RbYBeF6 (space group P21/m) | r2SCAN | magnetization M: 0.00 Bohr magnetons per atom
rhombohedral CaZnSn<sub>2</sub>O<sub>6</sub> (space group R3) | r2SCAN | magnetization M: 0.00 Bohr magnetons per atom
rhombohedral Y<sub>2</sub>CBr<sub>2</sub> (space group R-3m) | HSE06+D3 | calculated smallest direct gap: 1.63 eV | density: 5.12 g/cm³
trigonal USb<sub>2</sub>O<sub>6</sub> (space group P-3m1) | r2SCAN+rVV10 | ΔH<sub>f</sub>: -2.11 eV atom⁻¹